PbAlBHfSe6 (space group R3) by DFT-HSE06 -> V/N 26.3 Å^3/atom
Li2Be2PAs (space group P4mm) by DFT-r2SCAN (remark: doubtful) -> c-axis lattice thermal conductivity at room temperature 4.300 W/m-K